Calculated properties

Q: What does PET-OMat-S+D3(BJ) (machine-learned potential) give for the point defect P_Se (site 3 of 5) in TiSn4S5Se5 (P3m1, #156) (site fraction 1/15)?
A: The substitution energy E_sub is 1.66 eV.

Task: estimate the HSE12s result for a (100)-oriented surface of Mn2CoAl2B2 (Cmmm, #65) (film 5.7 angstroms in thickness) (remark: doubtful: it includes the strain energy of another functional's geometry).
Answer: surface energy per unit area 0.52 J m-2

Task: estimate the PBEsol result for a (11-20)-oriented surface of ordered Cd0.5Hg0.5S (R3m, #160) (film 6.2 angstroms in thickness).
Answer: theoretical energy gap 1.28 eV

Q: What does LAK give for Sc3RhNi2Ge3 (Amm2, #38)?
A: The density of states N(E) averaged over approximately EF ± 0.4 eV is 0.475 states/eV per atom.

Q: What does PBEsol give for GdCuIn (P-62m)?
A: The magnetization M is 2.40 μB per atom.

Q: What does BEEF-vdW give for a (010)-oriented surface of Zr2Ta3Ge4 (P21/c, #14) (film 3.5 angstroms in thickness)?
A: The density of states N(E) averaged over approximately EF ± 0.2 eV is 0.940 states/eV per atom.

Q: What does rVV10 give for a (110)-oriented surface of MgZrPd2 (Fm-3m, #225) (film 9.2 angstroms in thickness) (remark: doubtful)?
A: The density of states N(E) averaged over approximately EF ± 0.2 eV is 0.714 states/eV per atom.

Q: What does PBEsol give for CaCoPdGe2 (I-4m2, #119)?
A: The enthalpy of formation is -0.58 eV atom⁻¹.

Task: estimate the r2SCAN result for MgTiCu4In2 (P4/mmm, #123).
Answer: lattice parameter a 4.428 Å and unit cell dimension c 6.226 Å

Task: estimate the r2SCAN+SOC result for the (100) surface of Ga5NAs4 (Imm2) (7.7 Å film).
Answer: electron affinity (EA) 3.85 eV

Q: What does r2SCAN give for a (100)-oriented surface of BeHg3S4 (I-42m, #121) (film 5.6 angstroms in thickness)?
A: The surface energy per unit area is 0.62 J m-2.

Task: estimate the PBEsol result for the point defect Zn_Cu (6-fold site) in LaCu7O12 (Im-3, #204) (site fraction 1/14).
Answer: density of states N(E) averaged over approximately EF ± 0.4 eV 0.439 states/eV per atom

Task: estimate the HSE06 result for a (100)-oriented surface of ordered InP0.4As0.6 (C2, #5) (film 4.7 angstroms in thickness).
Answer: VBM depth below vacuum 4.95 eV

Q: What does HSE06 give for a (010)-oriented surface of K5AuCl4 (C2/m, #12) (film 8.9 angstroms in thickness)?
A: The theoretical energy gap is 3.81 eV.

Q: What does SCAN+rVV10 give for the (010) surface of Y2PdAuAl4 (Amm2) (6.5 Å film)?
A: The electron work function is 4.17 eV.

Task: estimate the LAK result for BaRuO4 (I41/a, #88) (remark: not the ground state).
Answer: magnetization M 0.33 μB per atom

Q: What does r2SCAN give for CoRhF6 (R-3)?
A: The highest spin moment of any atom is 2.990 μ_B.

Task: estimate the vdW-DF2 result for a (101)-oriented surface of rutile MoO2 (P42/mnm, #136) (film 10.4 angstroms in thickness) (remark: doubtful: it includes the strain energy of another functional's geometry).
Answer: surface energy per unit area 1.46 J m-2

Q: What does SG4 give for the point defect Zn_In in AuInSn (F-43m, #216) (site fraction 1/8) (remark: doubtful: it includes the strain energy of another functional's geometry)?
A: The substitution energy E_sub is 0.13 eV.

Task: estimate the BEEF-vdW result for the neutral point defect Fe_Pt in FePtPdNi5 (P4/mmm, #123) (32 atoms per supercell).
Answer: density of states N(E) averaged over approximately EF ± 0.4 eV 1.070 states/eV per atom, electron spin polarization in an energy window around EF -53.57 %, net magnetic moment of the simulation cell (spin only) 28.57 μ_B and highest spin moment of any atom 3.024 μ_B

Task: estimate the AM05 result for a (110) film of WNi2 (about 11 Å thick ({111} on the underlying cubic axes)).
Answer: density of states N(E) averaged over approximately EF ± 0.2 eV 0.737 states/eV per atom

Q: What does PBEsol give for the point defect Co_Cu (next to 6 Cu, 3 Ni and 3 Pt) in PtNi2Cu4 (R3m, #160) (25% Co substitution)?
A: The lattice parameter a is 2.569 Å, the unit cell dimension c is 42.91 Å, the average distance from the dopant site to its 12 nearest neighbors is 2.548 Å and the relative change in volume per atom is -0.829 %.

Task: estimate the r2SCAN result for a neutral As vacancy (site 7 of 7) in Ga4Al4As7Sb (Cm) (32-atom cell).
Answer: avg. 1NN radial relaxation around the defect (+ outward, − inward) -0.202 Å and largest displacement magnitude among host-lattice atoms 0.878 Å

Task: estimate the r2SCAN result for a (11-20)-oriented surface of BaRh2Zn (R3m, #160) (film 4.4 angstroms in thickness).
Answer: surface energy per unit area 1.17 J m-2

Task: estimate the r2SCAN result for a (010)-oriented surface of Ta2NbP (Cmcm, #63) (film 4.8 angstroms in thickness).
Answer: density of states N(E) averaged over approximately EF ± 0.2 eV 1.044 states/eV per atom

Task: estimate the PBEsol result for the neutral point defect Va_P in ordered In0.25Ga0.25Al0.5P (I-4, #82) (32-atom simulation cell, with respect to the elemental phases).
Answer: E_f 3.28 eV

Q: What does MACE-MPA-0 (machine-learned potential) give for BaCaZnNSb (P21/m, #11)?
A: The polycrystalline transverse sound velocity is 2.087 km/s and the θD^el is 235.3 K.

Task: estimate the r2SCAN result for a (10-10)-oriented surface of Sr2CaAg3 (P-3m1, #164) (film 9.3 angstroms in thickness).
Answer: electron work function 2.72 eV

Task: estimate the PET-MAD-S 1.6 (machine-learned potential) result for the point defect Na_Sn in stannite-type Cu2CdSnSe4 (site fraction 1/4).
Answer: substitution energy E_sub 0.60 eV

Task: estimate the r2SCAN result for In5Al2SiSb6 (P1, #1) (dopants on mutually distant sites) (remark: doubtful: the reference from which the result counts may be unsound).
Answer: energy change ΔE on forming the pair from isolated defects 0.119 eV

Q: What does r2SCAN give for the (100) surface of Mg7InSn2 (I4/mmm) (7.2 Å film)?
A: The density of states N(E) averaged over approximately EF ± 0.2 eV is 0.278 states/eV per atom.

Q: What does r2SCAN give for the neutral point defect Li_i in cubic perovskite TlMnCl3 (30 atoms per supercell)?
A: The net magnetic moment of the simulation cell (spin only) is 1 μ_B and the highest spin moment of any atom is 4.487 μ_B.